## bare W(110) slab, bis(diethylamino)silane adsorbed on a full inhibitor layer of aniline (bound by aniline → C6H6N* + ½ H2; 2.7 per nm²), A = 1.48 nm², P = 10 Pa
transition-state theory on rev-vdW-DF2//r2SCAN+rVV10 results
remark: not checked against measurements; with estimated vibrations
log10 of the fractional coverage of physisorbed or chemisorbed intact molecules in equilibrium with the gas at 250 °C, not counting reactions: -8.4